Simulation summary

Task: estimate the r2SCAN meta-GGA result for Pb dissolved interstitially in amorphous silicon nitride SiN:H with 20% H (charge 0, mean over cells) (remark: not checked against measurements; the glass is a bond-switching model; a saddle is unconfirmed; the guest binds to a flaw of the glass in some cells; a lower path may be missing).
Answer: migration barrier over 10 Å from the lowest-energy site 3.44 eV

Task: estimate the PBEsol on r2SCAN geometries result for an Rh atom inserted into amorphous Y2Si2O7 (charge +1, mean over cells) (remark: not checked against measurements; a learned potential made the glass).
Answer: migration barrier over 10 Å from the lowest-energy site 2.83 eV

Task: estimate the r2SCAN meta-GGA result for an Ga atom inserted into amorphous LaAlO3 (charge +3, mean over cells) (remark: not checked against measurements; a learned potential made the glass; a lower path may be missing; the glass settles at the lowest site, which raises the barrier).
Answer: migration barrier over 10 Å from the lowest-energy site 3.43 eV

Task: estimate the HSE06 on r2SCAN geometries result for an extra Y atom in amorphous TiO2 (charge +3, mean over cells) (remark: not checked against measurements; a learned potential made the glass; a lower path may be missing).
Answer: migration barrier over 10 Å from the lowest-energy site 3.34 eV

Q: What does DD-PBE0 on r2SCAN geometries give for an Ge atom inserted into amorphous Si2N2O (charge 0, mean over cells) (remark: not checked against measurements; a learned potential made the glass; a lower path may be missing; the guest binds to a flaw of the glass in some cells)?
A: The migration barrier over 10 Å from the lowest-energy site is 3.54 eV.

Q: What does HSE06 on r2SCAN geometries give for an Sn atom dissolved interstitially in amorphous SiBCN with 8% H content (charge 0, mean over cells) (remark: not checked against measurements; the glass is a bond-switching model; the guest binds to a flaw of the glass in some cells; the glass settles at the lowest site, which raises the barrier; a lower path may be missing)?
A: The migration barrier over 10 Å from the lowest-energy site is 1.86 eV.

Task: estimate the r2SCAN+rVV10 on r2SCAN geometries result for an additional Mn atom in porous low-k organosilicate (SiCOH) containing two CH3 groups for every three Si (charge 0, mean over cells) (remark: not checked against measurements; the glass is a bond-switching model).
Answer: migration barrier over 10 Å from the lowest-energy site 1.85 eV

Task: estimate the PBEsol on r2SCAN geometries result for an extra Rh atom in amorphous SiOₓ with x = 1.5 (charge +1, mean over cells) (remark: not checked against measurements; the glass is a bond-switching model; a lower path may be missing).
Answer: migration barrier over 10 Å from the lowest-energy site 3.22 eV